Calculated properties

* Ru5Ir6Co (Immm): PET-OMat-S (machine-learned potential) (remark: without LO-TO splitting) top optical phonon 227 cm⁻¹
* Mn3FeNi2 (P4/mmm): LDA+SOC net moment 1.85 μB per atom
* (10-10)-oriented Mg3RhCu2In3 surface (P-62m, no. 189), film thickness 13.1 Å: HSE06 hybrid DFT (remark: doubtful) density of states within about 0.2 eV of the Fermi level 0.389 states/eV per atom
* Ta4MoSe10 (Cm, no. 8), point defect Bi(Ta) (site 3 of 4), substituted fraction x = 1/12: HSE06+D3(BJ) substitution energy 4.36 eV
* Ta4Al3 (P6/mmm, no. 191): HSE06 hybrid DFT density of states within about 0.4 eV of the Fermi level 0.588 states/eV per atom
* AgCuSnTe3 (P2_1/m, no. 11): HSE06 hybrid DFT theoretical band gap 0.00 eV
* (10-10)-oriented Pd2InGa surface (P6_3/mmc, no. 194), film thickness 10.8 Å: r2SCAN meta-GGA theoretical band gap 0.00 eV
* Al6PAs4Sb (Pm, no. 6): HSE06 hybrid DFT theoretical widest gap near the Fermi level 1.484 eV, theoretical gap between filled and empty levels 1.484 eV